DFT results

compound	symmetry	functional	Curie–Weiss temperature [K]
KV3Sb5	P6/mmm	r²SCAN	-681